Calculated properties

Within r2SCAN, CsLuW2O8 (P2/c) is found to have a frequency of the highest polar LO mode of 978 cm⁻¹. Within r2SCAN, GaAl(PO4)2 (No. 5) is found to have a frequency of the highest polar LO mode of 1237 cm⁻¹. Within r2SCAN, YIn(AsO4)2 (No. 119) is found to have a frequency of the highest polar LO mode of 940 cm⁻¹. Rb2AgVS4 (No. 70) was studied in r2SCAN and r2SCAN+rVV10, where its frequency of the highest polar LO mode equals 480 cm⁻¹. Rb4CdV5O15Cl (P4) was studied in r2SCAN, where its frequency of the highest polar LO mode equals 1052 cm⁻¹. NdSeF (No. 129) was studied in r2SCAN, where its frequency of the highest polar LO mode equals 393 cm⁻¹. Within r2SCAN and HSE06, Eu(SO4)(OH) (No. 14) is found to have a frequency of the highest polar LO mode of 3679 cm⁻¹. 2H-CrS2 was studied in r2SCAN+rVV10 and PBEsol+U, where its frequency of the highest polar LO mode equals 460 cm⁻¹. Within r2SCAN and r2SCAN+rVV10, Sr3Ge2As4 (P21/c) is found to have a frequency of the highest polar LO mode of 280 cm⁻¹. Within r2SCAN and r2SCAN+rVV10, Sr2Bi2O2Te3 (No. 12) is found to have a frequency of the highest polar LO mode of 533 cm⁻¹. Y2MgPtO6 (No. 14) was studied in r2SCAN, where its frequency of the highest polar LO mode equals 699 cm⁻¹. BaCuInF7 (No. 15) was studied in r2SCAN and HSE06, where its frequency of the highest polar LO mode equals 571 cm⁻¹.